DFT results

DFT-r2SCAN predicts that Mg5MnPt6 (space group Immm, orthorhombic) (remark: not the ground state) has a density of states within about 0.4 eV of the Fermi energy of 0.229 states/eV per atom, a spin polarisation in the vicinity of the Fermi level of -7.43 %, a polycrystalline shear modulus in the Voigt-Reuss-Hill approximation of 65.74 GPa, a VRH-averaged elastic modulus E of 171.0 GPa, a maximum local spin moment of 4.207 μ_B and a polycrystalline Poisson's ratio ν (Hill average) of 0.300.